Computed values

orthorhombic LiBH4 [#62]
functional: B3LYP
calculated energy band gap: 8.77 eV

antifluorite Li2Se
functional: r2SCAN0
calculated smallest direct gap: 5.48 eV